Calculated properties

At the a symmetry test for piezoelectricity level, KNa₂PO₄ [P2₁/c, #14] shows a max. harvester FoM e31,f²/ε of 0.0 GPa, a hydrostatic piezoelectric coefficient d_h of 0.0 pC/N, a maximum shear piezoelectric coefficient of 0.0 pC/N and a largest squared coupling factor of the thickness-shear mode of 0.0 %.